Compound	Symmetry	Case	Functional	Lowest zone-center optical phonon frequency (negative if imaginary) [cm⁻¹]
orthorhombic HfZr2TaSi4	Pmm2	-	PET-OMat-S (machine-learned potential)	-52.15
tetragonal In2PN	P-4m2	-	r²SCAN	89.80
monoclinic As2Se3	C2/m	+1% biaxial strain in the (100) plane	PET-OMat-S+D3(BJ) (machine-learned potential)	56.08
KNbO3	Pm-3m	-	revPBE	-271.4